Calculated properties

clean, unfunctionalized surface of amorphous HfO2, reaction RuCp2 → Ru(C5H5)* + C5H5* (RuCp2 = bis(cyclopentadienyl)ruthenium), 1.19 nm² supercell, gas pressure 10 Pa | transition-state theory on r2SCAN+rVV10 (remark: this method missed its lab check on sticking probabilities; an approximate top, which may be no true saddle; one patch of a glass that a learned potential made; the product can fall back, so it assumes a further step that takes 1 s) | log10 of the net rate per site in s⁻¹, ignoring competing reactions (150 °C) -7.7 | log10 of the net rate per site in s⁻¹, ignoring competing reactions (250 °C) -5.9 | log10 of the net rate per site in s⁻¹, ignoring competing reactions (350 °C) -6.8 | log10 of the net rate per site in s⁻¹, ignoring competing reactions (450 °C) -7.7
methylated a-SiO2 (SiOCH model) with 2.8 Si-CH3 and 1.4 OH per nm², reaction C10H23Si* + H2 → C10H24Si + H* at a full inhibitor layer of (dimethylamino)dimethyl(octyl)silane (bound by SiMe2(nOct)(NMe2) + H* → SiC10H23* + C2H7N; 0.7 per nm²), 1.45 nm² of surface per supercell | r2SCAN+rVV10 (remark: crowded by its periodic images; one patch of a glass that a learned potential made; the slab may have a lower form) | Bader charge of the reacting O atom at the transition state -1.55 e | Bader charge of the reacting Si atom at the transition state 2.94 e